{"compound": "La2OS2", "space_group": "Ibam, no. 72", "method": "PBEsol", "electron effective mass m* [m_e]": 0.43}
{"compound": "BaCsBr3", "space_group": "R-3c, no. 167", "method": "PBEsol", "electron effective mass m* [m_e]": 0.40}
{"compound": "Ba2SrSiO5", "space_group": "I4/mcm", "method": "SG4", "electron effective mass m* [m_e]": 1.15}
{"compound": "AgZn2AlTe4", "space_group": "I-42m", "method": "optPBE-vdW", "electron effective mass m* [m_e]": 0.08}
{"compound": "InAl4As3Bi2", "space_group": "Imm2, no. 44", "method": "TASK", "electron effective mass m* [m_e]": 0.10}
{"compound": "BiAuSrBa", "space_group": "F-43m, no. 216", "method": "PBEsol+D3(BJ)", "remark": "doubtful: the gap is so narrow that the bands may be inverted", "electron effective mass m* [m_e]": 0.10}
{"compound": "Cs2AlVTe4", "space_group": "C2", "method": "r2SCAN+rVV10", "electron effective mass m* [m_e]": 1.82}
{"compound": "Ti2CN4", "space_group": "P-3m1, no. 164", "method": "r²SCAN", "electron effective mass m* [m_e]": 1.09}
{"compound": "In3Al3P5As", "space_group": "P3m1", "method": "PBEsol", "remark": "doubtful", "electron effective mass m* [m_e]": 0.16}
{"compound": "Pb2HfOS3", "space_group": "Immm", "method": "LAK", "electron effective mass m* [m_e]": 0.27}
{"compound": "Ba3GeS3O2", "space_group": "Cmm2, no. 35", "method": "r²SCAN", "electron effective mass m* [m_e]": 0.77}
{"compound": "ScAsO3", "space_group": "R3m, no. 160", "method": "SCAN", "electron effective mass m* [m_e]": 1.04}
{"compound": "AlLiCs2Cl6", "space_group": "Fm-3m, no. 225", "method": "PBEsol", "electron effective mass m* [m_e]": 0.50}
{"compound": "Al2GeSe", "space_group": "I-42d, no. 122", "method": "r²SCAN", "electron effective mass m* [m_e]": 0.35}
{"compound": "Mg2AsP7", "space_group": "P1", "method": "BEEF-vdW", "electron effective mass m* [m_e]": 0.44}
{"compound": "AlGaInN3", "space_group": "Cm, no. 8", "method": "LDA", "electron effective mass m* [m_e]": 0.18}